According to hybrid DFT (HSE06), rhombohedral ScFeB2O6 (R-3) (remark: not the ground state) has a net magnetic moment μ of 0.5 μB per atom.
At the DFT (r2SCAN) level, hexagonal V2CN (P-6m2) shows a crystal density of 5.216 g/cm^3, a mean nearest-neighbour distance of 1.968 Å, an a of 3.408 Å, a lattice parameter c of 4.048 Å and a mean distance d_avg of the 4 nearest atoms from the V site of 1.982 Å.
At the DFT (PBEsol) level, Ga2Te3 (I41md) (+1.5% biaxial strain in the (001) plane) shows an average volume per atom of 35 Å³/atom.
At the PET-OMat-S (machine-learned potential) level, monoclinic HfZr2VN4 (P2/m) shows an incompressibility of 238 GPa.
According to DFT-LDA, orthorhombic CaMg2Te3 (Cmcm) (remark: doubtful: it includes the strain energy of another functional's geometry) has an E_form of -1.0 eV per atom.
At the DFT (r2SCAN) level, tetragonal Ga4GeAs2Se (I-42m) (on the lattice of Ga4GeSb2Se) (remark: without LO-TO splitting) shows a highest Γ-point phonon frequency of 251 1/cm.
At the DD-PBE0 level, SrYInSnO6 (R3) shows a computed minimum direct band gap of 4.879 eV.
According to DFT (PBEsol), orthorhombic NaLi5H4At2 (C222) has a frequency of the lowest Γ-point optical mode (negative values denote imaginary frequencies) of 47.98 1/cm, a mean electronic dielectric constant ε∞ of 4.969 and an isotropically averaged refractive index n(λ → ∞) of 2.229.
At the PBEsol+U level, trigonal InMnGaF6 (P312) (+3% biaxial strain in the (0001) plane) shows a net magnetic moment μ of 0.6 μB per atom.
At the DFT (PBEsol) level, tetragonal AuInTe2 (I-42m) shows a computed electronic band gap of 1.1 eV.
According to DFT (r2SCAN), monoclinic LiAs3 (C2/m) has a D(E) averaged from about 0.2 eV below to about 0.2 eV above EF of 0.316 states/eV per atom and a mean carrier speed at the Fermi energy of 7.406 10⁵ m/s.
At the PET-OMAD-S (machine-learned potential) level, Sc3AlB8 (P6/mmm) shows an incompressibility of 177 GPa.
According to DFT (PBEsol), monoclinic MgCu2Ga2S5 (Cm) has a S-wave velocity of the polycrystalline material of 2.744 km/s and a Debye characteristic temperature from elastic data of 343.0 K.
According to DFT (PBEsol), monoclinic Li4AuI2Cl (P2/m) has a computed minimum direct band gap of 1.920 eV.
According to DFT (PBEsol), orthorhombic Al5P2As2Sb (Imm2) has an average volume per atom of 23 Å³/atom.
According to DFT (PBEsol), ZnCd2S2Se (Imm2) (remark: doubtful) has a mean electronic dielectric constant ε∞ of 6.834 and an isotropically averaged refractive index n(λ → ∞) of 2.614.